Simulation summary

lutetium titanium tin nitride Lu3TiSn2N2 (space group P3m1, no. 156) | PBEsol (remark: without LO-TO splitting) | maximum zone-center phonon frequency (no LO-TO splitting) 473 cm^-1
LiNbIrAl (space group F-43m) | RPA@r2SCAN (remark: doubtful: it includes the strain energy of another functional's geometry) | formation energy -0.7 eV/atom
rubidium iron chloride RbFeCl3 (space group Pm-3m, no. 221), uniaxial [001] strain of -1.5% | PBEsol | volume 23 Å3/atom
intermetallic Pd4AuIn (space group C2/m, no. 12), +1.6% isotropic strain within the (001) plane | PBEsol | density of states within about 0.2 eV of the Fermi energy 0.510 states/eV per atom | strain-induced change in total energy 4.477 meV/atom | mean in-plane stress (negative in compression) 2.887 GPa